Calculations on trigonal Al5GaP6 in P31m with WC (remark: doubtful: it includes the strain energy of another functional's geometry) yield an energy of mixing from GaP and AlP in the P63mc structure of 1.349 meV/atom.